Calculated properties

When an O atom (in C5MoO5; bonded to C, and to Mo of the surface) of the adsorbed product of the step Mo(CO)6 → Mo(CO)5* + CO* on bare Mo(110) (coverage 0.89 per nm²) is calculated with PBEsol ΔSCF on r²SCAN+rVV10 geometries (remark: not checked against measurements; the product may have lower forms), the O 1s XPS chemical shift (work function of the adsorbate-free surface added) from O bound to C in gas-phase molybdenum hexacarbonyl is -4.13 eV. When an O atom (bonded to 3 Al at 1.77 to 1.90 Å; 1.6 Å into the amorphous Al2O3 from the interface) in a stack of Al$_{2}$O$_{3}$ on the As-terminated (001) face of In$_{0.5}$Ga$_{0.5}$As is calculated with PBEsol ΔSCF on HSE06 geometries (remark: atoms' shifts narrowly missed their lab check; one small model of the interface; the alloy is an ordered stand-in), the O 1s binding energy shift relative to the average inside the amorphous Al$_{2}$O$_{3}$ is -0.54 eV, the initial-state shift ΔE$_{B}$ of the O 1s level relative to its mean in the interior of the amorphous Al$_{2}$O$_{3}$ is -0.26 eV and the final-state part of the O 1s CLS (vs. a-Al$_{2}$O$_{3}$ interior mean) is -0.28 eV.